DFT results

Within DFT-r2SCAN, a Ga atom (bonded to 4 O; 3.32 Å from the defect) at an O vacancy holding two H (charge +2; as one H on metal and a hydroxyl; the missing O was bonded to 3 In and 1 Zn; nearest metals In at 1.8 Å, Zn at 2.0 Å, In at 2.4 Å, In at 2.6 Å and Ga at 3.5 Å) in amorphous form of InGaZnO$_4$ (remark: not checked against measurements; a learned potential made the glass; includes a lasting rearrangement of the glass; without the cell's charged background, about 0.2 eV higher per unit of positive charge; with the core hole its sign may differ) is found to have a Ga 1s BE shift (initial state only) vs. mean Ga BE of the defect-free film of 0.01 eV and a defect-induced initial-state shift in the Ga 1s binding energy of the same atom of 0.20 eV.